## CoRh2Sc3 (P4/mmm)
DFT-r2SCAN results
permittivity at 633 nm (ε1): -2.6
permittivity at 633 nm (ε2): 12

## Cl3GaPb (C2/m)
r2SCAN+rVV10 shifted to the HSE06 gap results
onset of direct absorption at 1 per μm: 3.85 eV
calculated onset above band gap: 0.19 eV
onset of direct absorption at 10 per μm: 4.26 eV
direct absorption at 589 nm: 0.00 per μm
efficiency of an ideal solar cell 0.5 μm thick by direct absorption: 0.2 %

## Cu2InS4Tl (I-4)
DFT-r2SCAN results
volume: 21.7 Å³/atom

## Hf2IrMn (Fm-3m)
DFT-r2SCAN results
mean Bader basin volume (Hf): 12.9 Å³
mean Bader basin volume (Mn): 15.3 Å³
mean Bader basin volume (Ir): 24.9 Å³

## Ir2La2Mg (C2/c)
DFT-r2SCAN results
reflectance (450 nm): 50 %
reflectance (550 nm): 48 %
reflectance (633 nm): 51 %
reflectance (650 nm): 52 %

## Nb3V8Zr (P3m1)
DFT-r2SCAN results
plasma frequency: 2.57 eV
rms Fermi velocity: 1.71 ×10⁵ m/s
resistivity times mean free path: 14.1 ×10⁻¹⁶ Ω m²
lowest plasma frequency: 2.52 eV
highest plasma frequency: 2.59 eV
resistivity times mean free path along best axis: 13.5 ×10⁻¹⁶ Ω m²

## Cl4Ga (C2/m)
DFT-HSE06 results
calculated least direct gap: 4.50 eV
calculated band gap with spin-orbit coupling: 4.44 eV

## Cl2GeLaPr (P3m1)
r2SCAN+rVV10 results
remark: 4f levels left out
energy above hull: 18 meV/atom
density: 4.85 g/cm³